{"formula": "oxygen vacancy in an Mo(110)/m-HfO₂(010)/Mo(110) electrode stack", "case": "7.1 Å from the electrode's outer plane at interface 2, in the monoclinic HfO2, at a site bonded to 3 Hf, 9.4×10¹³ per cm²", "xc": "HSE06", "remark": "one site in one model", "defect charge state q at the Fermi level of the electrode [e]": 0.00, "Bader electron transfer from the defect to the electrode": 0.01, "shortest Hf–Hf interatomic distance across the vacancy [Å]": 3.31}
{"formula": "InGaZnO₄ in the amorphous phase", "case": "In atom (neighbours O at 2.05, 2.07, 2.21 and 2.25 Å; H at 1.84 Å; nearest metal In at 3.08 Å; 1.84 Å from the defect) at an O vacancy holding one H (charge +1; as H on metal; the missing O was bonded to 2 In and 1 Zn; nearest metals In at 2.0 Å, In at 2.2 Å, Zn at 2.6 Å, Ga at 3.4 Å and Ga at 3.6 Å)", "xc": "r2SCAN", "remark": "not checked against measurements; a learned potential made the glass; includes a lasting rearrangement of the glass; without the cell's charged background, about 0.2 eV higher per unit of positive charge; with the core hole its sign may differ", "In 1s XPS binding energy shift (initial-state approximation) referenced to the mean of all In sites in the defect-free film [eV]": 0.64, "In 1s binding energy shift in the initial-state approximation, relative to the same atom without the defect [eV]": 0.78}
{"formula": "Mo adatom on Ru(101̄0)", "xc": "transition-state theory on r2SCAN+rVV10 with PBEsol's prefactor", "remark": "this method missed its lab check on barriers; the slab's magnetism may be an artefact", "k_hop per path along the easiest direction (T = 25 °C) [s⁻¹]": 75000, "k_hop per path along the easiest direction (T = 100 °C) [s⁻¹]": 2.6e+06, "k_hop per path along the easiest direction (T = 250 °C) [s⁻¹]": 1.5e+08, "k_hop per path along the easiest direction (T = 400 °C) [s⁻¹]": 1.4e+09}
{"formula": "amorphous RuSi", "case": "melt-quenched, atoms at rest", "xc": "PBEsol + Kubo-Greenwood", "remark": "the same calculation in r2SCAN missed its lab check on glasses; the true value may be far higher, owing to localization; a learned potential made the glass", "residual electrical resistivity ρ_res [μΩ·cm]": 370}
{"formula": "sudburyite (PdSb)", "sg": "P63/mmc", "xc": "PBEsol + Boltzmann transport with electron-phonon scattering", "remark": "the same calculation in r2SCAN missed its lab check on Hall coefficients for a constant mean free path", "low-field Hall coefficient R0 for H ∥ a at T = 295 K [×10⁻¹⁰ m³/C]": -0.892, "low-field ordinary Hall coefficient RH at 295 K for B ∥ c [×10⁻¹⁰ m³/C]": -1.69, "ordinary Hall effect (OHE) coefficient averaged over orientations at 295 K (weak field, negative for electrons) [×10⁻¹⁰ m³/C]": -1.16, "phonon-limited μH at 295 K (from directional averages) [cm²/Vs]": 8.1}
{"formula": "O interstitial in an electrode/dielectric/electrode stack of amorphous Ta₂O₅ between TiN(001)", "case": "1.9 Å from the electrode's outer plane at interface 1, 8.6×10¹³ per cm²", "xc": "r2SCAN", "remark": "one site in one model; the defect moves or rebonds away from this site; not checked against measurements", "defect formation energy at the electrode Fermi level, referenced to O₂ molecules [eV]": -3.39}
{"formula": "SiF adsorbed on Rh(211)", "case": "1.07 nm² cell", "xc": "rev-vdW-DF2", "remark": "the surface itself rearranges", "E_f/adsorbate (mean) at 12.2 per nm², gas references HF, SiH₄ and H₂ [eV]": -2.88}
{"formula": "model of the native oxide film on cobalt, wurtzite CoO(0001) with bridging OH at a surface density of 5.7 nm⁻²", "case": "reaction [C4H9S]* + MoCl5 → Cl* + [C4H9S]MoCl4 at a full inhibitor layer of butanethiol (bound by BuSH + OH* → C4H9S* + H2O; 5.7 per nm²), 1.40 nm² cell", "xc": "HSE06-D3(BJ)//r2SCAN+rVV10", "remark": "not checked against measurements; a higher saddle may lie on the way; from a constrained structure, not a true saddle; its electronic state is in doubt", "transition-state energy relative to the separated reactants [eV]": 1.38, "ΔE‡ (from the adsorbed state) [eV]": 1.70}
{"formula": "amorphous Al2O3 between TiN(001) electrodes with 5.2 more O per nm²", "case": "Al atom (bonded to 3 O at 1.72 to 1.77 Å and 1 N at 1.88 Å; bonded to the added N; 2.6 Å into the amorphous Al2O3 from the electrode's outer plane) at interstitial N (1.0 Å outside the electrode's outer plane) in a stack", "xc": "PBEsol ΔSCF on r2SCAN geometries", "remark": "atoms' shifts narrowly missed their lab check; one small model of the interface; the stack has a lower, rebuilt form; includes a wider rearrangement of the stack; atoms move off their sites; the oxide's binding energies are probably too high", "binding energy of the aluminum 2p core level from the Fermi energy, calibrated using one experimental line [eV]": 73.65}
{"formula": "Hf(NEt2)4 adsorbed on Si(100)-(2×1), with one H on each dimer atom", "case": "coverage 0.42 per nm², intact", "xc": "r2SCAN+rVV10", "net Bader charge of the adsorbate [e]": -0.02, "vacuum level shift ΔE_vac due to adsorption [eV]": -0.17}
{"formula": "cluster of 6 Ta atoms on the bare (0001) surface of α-Al₂O₃", "case": "lowest form found, unreacted with the surface", "xc": "PBEsol", "remark": "the same calculation in r2SCAN+rVV10 missed its lab check; the flat form isn't level", "Eb = [n E_adatom/slab − E_cluster/slab − (n − 1) E_slab]/n [eV]": 2.55, "dissociation energy for loss of one atom as an isolated adatom [eV]": 3.02, "energy per atom relative to the bulk metal [eV]": 2.32, "cohesive energy per atom of the adsorbed cluster, including its bonding to the surface, vs. free atoms (positive = bound) [eV]": 6.61, "dissociation energy into adsorbed 4-atom and 2-atom clusters [eV]": 4.18, "dissociation energy into adsorbed 3-atom and 3-atom clusters [eV]": 3.97}
{"formula": "MgHg₂", "sg": "I4/mmm, no. 139", "case": "r2SCAN structure", "xc": "PBEsol + Boltzmann transport with a constant relaxation time", "remark": "the same calculation in r2SCAN missed its lab check on Hall coefficients for a constant mean free path; a component's sign depends on the scattering that is assumed", "low-field Hall coefficient R0 for H ∥ a at T = 295 K [×10⁻¹⁰ m³/C]": -1.27, "low-field ordinary Hall coefficient RH at 295 K for B ∥ c [×10⁻¹⁰ m³/C]": -2.46, "ordinary Hall effect (OHE) coefficient averaged over orientations at 295 K (weak field, negative for electrons) [×10⁻¹⁰ m³/C]": -1.67}
{"formula": "cobalt disilicide (CoSi₂)", "sg": "Fm3̄m, no. 225", "case": "fluorite-type structure, under a constant hydrostatic tension of 2 GPa, in tension along [100], other stresses relaxed, stress and strain counted from the hydrostatic state", "xc": "r2SCAN", "remark": "run without spin, though a magnetic state lies lower at the highest stress; past the first instability in r2SCAN", "strain perpendicular to both the pulling direction and [010] at 15% axial extension [%]": -4.8, "strain perpendicular to both the pulling direction and [010] at 17.5% axial extension [%]": -5.5, "strain perpendicular to both the pulling direction and [010] at 20% axial extension [%]": -6.0, "strain perpendicular to both the pulling direction and [010] at 22.5% axial extension [%]": -6.5, "strain perpendicular to both the pulling direction and [010] at 25% axial extension [%]": -6.9, "strain perpendicular to both the pulling direction and [010] at 27.5% axial extension [%]": -7.3}
{"formula": "a-HfO₂ with a surface OH coverage of 6.7 per nm²", "case": "reaction [C2H5O]* + Hf(NMe2)4 → NMe2* + [C2H5O]Hf(NMe2)3 (Hf(NMe2)4 = tetrakis(dimethylamido)hafnium) at a full inhibitor layer of ethanol (bound by EtOH + OH* → C2H5O* + H2O; 5.9 per nm²), 1.19 nm² cell, gas at 10 Pa", "xc": "transition-state theory on optB88-vdW//r2SCAN+rVV10", "remark": "not checked against measurements; from a constrained structure, not a true saddle; one patch of a glass that a learned potential made; with estimated vibrations", "Arrhenius activation energy for reaction from the adsorbed state (250 °C) [eV]": 2.67, "lg(k/s⁻¹) for the reaction starting from the adsorbed state, 250 °C": -18.2, "log kb (base 10, backward reaction, s⁻¹) at 250 °C": -6.4, "decadic logarithm of the reaction probability per incident molecule at 250 °C": -27.9}
{"formula": "vanadium disilicide (VSi₂)", "sg": "P6₂22, no. 180", "case": "(101̄2) surface, outer planes as cut: Si2/Si/VSi/V at depths of 0.0/0.4/0.8/1.2 Å", "xc": "r2SCAN+rVV10//rev-vdW-DF2", "remark": "not checked against measurements", "WF [eV]": 4.87, "experiment": "VSi2 (P6222): work function = 3.2 eV (298 K)"}
{"formula": "SiH(NMe2)3 adsorbed on bare W(110)", "case": "coverage 0.88 per nm², reacted: split into SiC6H18N3 (on W) and H (on W), 1 C-H bond opened", "xc": "r2SCAN+rVV10", "remark": "this method missed its lab check; other products may be lower", "reactive adsorption energy E_ads vs. gas-phase adsorbate (more negative = stronger binding) [eV]": -4.13}
{"formula": "quartz (silica)", "sg": "P3₂21, no. 154", "case": "substitutional phosphorus on the silicon site adjacent to substitutional fluorine on the oxygen site (P_{Si}–F_{O}), charge -1, spin 1/2, about C1 symmetry, nucleus: Si with 4 O at 1.59 to 1.63 Å, 4.38 Å from the atom with the most spin", "xc": "r2SCAN on HSE06 geometries", "remark": "this charge is never the stable one; the isotropic part lacks core polarization", "A_iso(²⁹Si) [MHz]": -37.4, "A_dip(²⁹Si) (A∥ = A_iso + 2A_dip) [MHz]": -1.55}
{"formula": "gaseous MnH2", "case": "name: manganese dihydride", "xc": "binary-encounter-Bethe (BEB) theory on Hartree-Fock orbitals with an ωB97M-V threshold", "remark": "not checked against measurements; Hartree-Fock's electronic state may differ from DFT's", "Maxwellian electron-impact ionization rate coefficient at Te = 2 eV [m³/s]": 2.1e-16, "Maxwellian electron-impact ionization rate coefficient at Te = 3 eV [m³/s]": 1.6e-15, "Maxwellian electron-impact ionization rate coefficient at Te = 5 eV [m³/s]": 9e-15, "Maxwellian electron-impact ionization rate coefficient at Te = 10 eV [m³/s]": 4e-14}
{"formula": "bare GaN(10-10)", "case": "Cl atom (bonded to Ga of the surface) of the adsorbed product of the step HfCl4 → HfCl3* + Cl*, coverage 1.01 per nm²", "xc": "HSE06 ΔSCF on r2SCAN+rVV10 geometries", "remark": "its lab check passed, but had no case like this; the product may have lower forms", "Cl 2p3/2 binding energy (referenced to the vacuum level of the adsorbate-free surface, calibrated to one measured line) [eV]": 203.00}
{"formula": "gas-phase reaction La(OiPr)3 → La(OH)(OiPr)2 + propene", "xc": "CCSD(T)//PBE0-D3(BJ)", "remark": "not checked against measurements", "HTS − H_reactants at 298 K, single step [kJ mol⁻¹]": 273.6}
{"formula": "O substitutional at the S site of freestanding single-layer GaS", "xc": "rev-vdW-DF2", "remark": "such values missed their lab check", "trap level Et − Ev (-/0) [eV]": 2.62, "trap depth Ec − Et (-/0) [eV]": -0.19, "defect level ε(0/-1) with respect to the vacuum level [eV]": -3.82}
{"formula": "model native oxide of Mo: a-MoO₃, 4.1 OH nm⁻²", "case": "reaction MoF6 → MoF5* + F* (with one of the surface's OH pulled off it and onto the Mo, so that the unit has no bond to the surface), 1.46 nm² cell, gas at 10 Pa", "xc": "transition-state theory on rev-vdW-DF2//r2SCAN+rVV10", "remark": "this method missed its lab check on sticking probabilities; a product has no bond to the surface, and might desorb; from a constrained structure, not a true saddle; one patch of a glass that a learned potential made; the product can fall back, so it assumes a further step that takes 1 s; with estimated vibrations", "log10 of the net turnover frequency in s⁻¹ at 150 °C, neglecting competing reactions": -7.7, "log10 of the net turnover frequency in s⁻¹ at 250 °C, neglecting competing reactions": -8.6, "log10 of the net turnover frequency in s⁻¹ at 350 °C, neglecting competing reactions": -9.2, "log10 of the net turnover frequency in s⁻¹ at 450 °C, neglecting competing reactions": -9.6}
{"formula": "rhombohedral YOF", "sg": "R-3m", "case": "C on Y's site", "xc": "r2SCAN with HSE06 band edges", "remark": "such peaks were too low in GaN; this method missed its lab check on levels", "PL peak position for radiative hole capture by the -1 charge state [eV]": 1.40}
{"formula": "gas-phase reaction CH3C(O)OH + cyclo[OSiH2OSiH2OSiH2OSiH2] → CH3C(O)OSiH2OSiH2OSiH2OSiH2OH", "case": "second reactant: a molecular model of a siloxane ring of four Si; surface modeled: silica", "xc": "PBE0-D3(BJ)//ωB97X-D3(BJ)", "remark": "not checked against measurements", "Δ‡H at 298 K (singlet PES, referenced to separated reactants) [kJ mol⁻¹]": 38.4}